Compound & Space group & System & Method & Remark & Result & expt. \\
\hline
amorphous indium gallium zinc oxide with an atomic ratio of In:Ga:Zn = 1:1:2 & - & O atom (neighbours Ga at 1.84 Å (which has 4 O), Ga at 1.88 Å (3 O), Zn at 1.99 Å (4 O); 2.9 Å from the defect) at an O vacancy (charge +1; the missing O was bonded to 2 Ga and 1 Zn; nearest metals Ga at 1.7 Å, Ga at 2.2 Å, Ga at 3.1 Å, Zn at 3.3 Å and Zn at 3.4 Å) & HSE06 on r2SCAN geometries & not checked against measurements; a learned potential made the glass; this form is never the stable one in HSE06 & isotropic ¹⁷O hyperfine coupling -108 MHz; principal ¹⁷O hyperfine value (smallest in size) -96.0 MHz; principal ¹⁷O hyperfine value (middle in size) -97.0 MHz; principal ¹⁷O hyperfine value (largest in size) -131 MHz & - \\
B₂V₃ & P4/mbm & single-crystalline, (111) top surface, I ∥ [101̄], specularity parameter p = 0 at all surfaces & r2SCAN + a Boltzmann size-effect model & not checked against measurements; its bulk resistivity comes from a calculation that missed its lab check & thin-film resistivity at 295 K (5 nm thick) 25.9 μΩ cm; thin-film resistivity at 295 K (10 nm thick) 18.7 μΩ cm; thin-film resistivity at 295 K (20 nm thick) 14.7 μΩ cm & - \\
amorphous In-Ga-Zn oxide (In:Ga:Zn = 3:1:2) & - & O atom (bonded to 3 In and 1 Ga at 2.16 to 2.24 Å), defect-free, quenched sample 4 & r2SCAN with semicore states & such values missed their lab check; a learned potential made the glass & quadrupole coupling C_Q of ¹⁷O 3.95 MHz & - \\
bimolecular gas-phase abstraction step H + GeCl₄ → GeCl₃ + HCl & - & - & ωB97M-V//ωB97X-D3(BJ) & - & Eckart tunneling factor at the highest transition state (100 °C) 2.2; Eckart tunneling factor at the highest transition state (200 °C) 1.6; Eckart tunneling factor at the highest transition state (300 °C) 1.4; Eckart tunneling factor at the highest transition state (400 °C) 1.3 & - \\
W(001)/o-Hf₀.₅Zr₀.₅O₂/W(001) capacitor with an excess of 6.0 O/nm² & - & Hf atom (bonded to 6 O at 2.01 to 2.15 Å; 3.1 Å into the orthorhombic Hf0.5Zr0.5O2 from the electrode's outer plane that the polarization points away from) in a stack & r2SCAN ΔSCF & atoms' shifts narrowly missed their lab check; one small model of the interface; the stack has a lower, rebuilt form; the oxide's binding energies are probably too high & difference of the Hf 4f binding energy from that of gaseous HfF4 (the solid's counted from the Fermi level, and the gas's from the vacuum level) -8.59 eV & - \\
Rb + Pb system (two neutral atoms in free space) & - & lowest-lying state found, unrestricted orbitals & scalar-relativistic Hartree-Fock & unlike r2SCAN's & net number of unpaired spins (0.35 Å apart) 3; net number of unpaired spins (0.6 Å apart) 3; net number of unpaired spins (2.2 Å apart) 3 & - \\
clean W(110) surface & - & reaction SiH2(NEt2)2 → SiH(NEt2)2* + H* (SiH2(NEt2)2 = bis(diethylamino)silane) at a full inhibitor layer of (dimethylamino)trimethylsilane (bound by SiMe3(NMe2) → SiC5H14N* + ½ H2; 2.0 per nm²), surface cell area 1.48 nm² & optB88-vdW//r2SCAN+rVV10 & not checked against measurements; the inhibitors move aside, over an unknown barrier; the top may be a constrained point on the way into the layer & transition-state energy (relative to the separated reactants) -0.26 eV; shift of the transition-state energy by the inhibitor (inhibited less uninhibited surface, each at its best site) 3.04 eV & - \\
EtSH adsorbed on bare NiSi(010), in the setting Pnma, whose b is the shortest axis & - & molecular adsorption, coverage 0.89 nm⁻² & r2SCAN+rVV10 & not checked against measurements; the thin slab distorts; the surface is metastable, as it has a lower form; at best metastable, as a reacted form is lower in r2SCAN+rVV10 & adsorption energy (negative if bound) -1.20 eV & - \\
wurtzite Al₀.₇₅Sc₀.₂₅N co-doped with Be on 8.33% of cation sites and O on 8.33% of anion sites & - & fully relaxed, single Al₃₂Sc₁₂Be₄N₄₄O₄ SQS & PBEsol & - & longitudinal sound speed along c at open circuit 8.90 km/s & - \\
SiO₂ on the {0001} faces of 4H-SiC (structural model 3) & - & added F atom (bonded to 1 C at 1.43 Å; 0.7 Å into the amorphous SiO2 from the interface at the C face (000-1) of 4H-SiC) at a C dangling bond (backed by three Si) with added F (charge 0; at the interface at the C face (000-1) of 4H-SiC) in a stack & r2SCAN ΔSCF on HSE06 geometries & atoms' shifts narrowly missed their lab check; one small model of the interface & core-level F 1s binding energy (from the valence band maximum of 4H-SiC, calibrated to one measured line) 684.53 eV & - \\
HF on a Ge(100)-(2×1) slab whose dimer atoms each carry one H & - & molecular adsorption, coverage 0.78 nm⁻² & rev-vdW-DF2//r2SCAN+rVV10 & not checked against measurements & adsorption energy (negative if bound) -0.19 eV & - \\
amorphous indium gallium zinc oxide with an atomic ratio of In:Ga:Zn = 1:3:2 & - & In atom (neighbours O at 2.04, 2.16, 2.18, 2.21, 2.21 and 2.30 Å; nearest metal Ga at 2.98 Å; 4.09 Å from the defect) at interstitial H (charge 0; as H on metal; nearest metals Zn at 1.6 Å, Ga at 2.5 Å, Zn at 2.8 Å, Ga at 3.0 Å and In at 3.2 Å) & LAK on r2SCAN geometries & a learned potential made the glass; the structure isn't a minimum in HSE06; the isotropic part lacks core polarization; this form is never the stable one in HSE06 & isotropic ¹¹⁵In hyperfine coupling -25.6 MHz; principal ¹¹⁵In hyperfine value (smallest in size) -22.0 MHz; principal ¹¹⁵In hyperfine value (middle in size) -27.3 MHz; principal ¹¹⁵In hyperfine value (largest in size) -27.7 MHz & - \\
clean Co(0001) surface & - & full inhibitor layer of ethanol (bound by EtOH → C2H5O* + ½ H2), 1.47 nm² periodic slab, molecular surface concentration 5.4 nm⁻² & r2SCAN+rVV10 & - & mean length of the O-Co bonds to the surface 2.00 Å; mean Bader charge of a molecule's largest adsorbed fragment -0.63 e; change in the cell's dipole moment from the uninhibited surface (positive if its positive end points outward) 1.80 e Å & - \\
cobalt monosilicide & P2₁3 & (100) facet, outer planes as cut: Si/Co/Co/Si at depths of 0.0/0.1/1.3/1.4 Å & optB88-vdW//rev-vdW-DF2 & not checked against measurements & work function 4.88 eV & CoSi (P213): work function 4.87 eV (polycrystal) \\
single Mo atom on free-standing 1L 1H-MoS₂ with one S vacancy in the upper face at ε = +4% (biaxial tension) & - & - & rev-vdW-DF2 on r2SCAN+rVV10 geometries & the same calculation in r2SCAN+rVV10 missed its lab check & binding energy (at its deepest site, against the free atom, positive if bound) 4.97 eV; energy relative to an adatom on the pristine sheet (at its deepest site) -3.01 eV & - \\
Sc-Ta co-doped Pbcn Hf₀.₅Zr₀.₅O₂ (12.5 cat.% Sc, 12.5 cat.% Ta) & - & fully relaxed, single Hf₁₂Zr₁₂Sc₄Ta₄O₆₄ SQS & HSE06 on r2SCAN+rVV10 geometries & not checked against measurements & calculated band gap (counting any defect levels) 5.75 eV & - \\
[V(OH)(H₂O)₅]+ in water & - & quartet state, octahedral geometry & ωB97M-V/SMD//B3LYP-D4 with no outer waters & - & intrinsic atomic orbital charge on V 1.13 e; mean intrinsic atomic orbital charge per water ligand 0.12 e; intrinsic atomic orbital charge on the hydroxide ligand -0.75 e; intrinsic atomic orbital charge on the most positive H 0.431 e; spin population on V 2.94 & - \\
*H₂O + *F → *HF + *OH on Rh(111) & - & - & RPBE//rev-vdW-DF2 & not checked against measurements & reaction energy (each species adsorbed separately) 0.10 eV & - \\
coherent, periodic (111) multilayer of perovskite-phase SrTiO₃ and LaAlO₃ & - & repeat unit of 1 + 1 cation layers, cell fully relaxed in I4̄, pseudocubic a, b, c from shortest to longest & PBEsol on r2SCAN+rVV10 geometries & this method missed its lab check; its symmetry isn't settled & optical permittivity along a 5.22; optical permittivity along b 5.22; optical permittivity along c 5.30 & - \\
Si & Fd-3m & ordered alloy with Te on 1 of 16 Si sites, neutral Si15Te cell of symmetry F-43m, in shear on (111) along [11-2], other stresses relaxed & r2SCAN & - & strain energy (at 1.4% shear strain) 0.4 meV/atom; strain energy (at 3.5% shear strain) 2.6 meV/atom; strain energy (at 7% shear strain) 9.4 meV/atom; strain energy (at 8.8% shear strain) 14.0 meV/atom; strain energy (at 10.5% shear strain) 19.4 meV/atom; strain energy (at 14% shear strain) 32.5 meV/atom & - \\
clean (0001) face of Al₂O₃ in the alpha phase & - & Si atom (bonded to N and 3 C; one of 2 alike) of intact adsorbed SiMe3(NHSiMe3), coverage 0.73 × 10¹⁴ cm⁻² & PBEsol ΔSCF on r2SCAN+rVV10 geometries & its lab check passed, but had no case like this & core-level Si 2p3/2 binding energy (from the vacuum level of the adsorbate-free surface, calibrated to one measured line) 106.24 eV & - \\
aqueous Si(SiH₃)₃–Cl + F⁻ reaction (Si–Cl scission, cluster model of Si after halogen etching) & - & 1 M etchant, 6 more waters treated explicitly, associative channel & PBE0-D3(BJ)/SMD//B3LYP-D4 & this method missed its lab check; the change with temperature is unreliable; rough, as its top isn't a saddle & log10 of the Eyring rate per bond in s⁻¹ (80 °C, 1 mol/L of etchant) 5.4 & - \\
clean Ru(0001) surface & - & reaction [C4H9S]* + HfCp(OMe)3 → OMe* + [C4H9S]Hf(C5H5)(OMe)2 (HfCp(OMe)3 = (cyclopentadienyl)trimethoxohafnium) at a full inhibitor layer of butanethiol (bound by BuSH → C4H9S* + ½ H2; 5.7 per nm²), less one molecule per cell,, surface cell area 1.57 nm² & r2SCAN+rVV10 & not checked against measurements; the separated products may be too high & reaction energy (from the separated reactants to the separated products) 2.19 eV & - \\
C & Fd-3m & Al on C's site, net spin 2 μB at charge +1 and 1 μB at charge 0 & HISS & such values missed their lab check & emission width at 0 K (electron capture at charge +1) 0.48 eV & - \\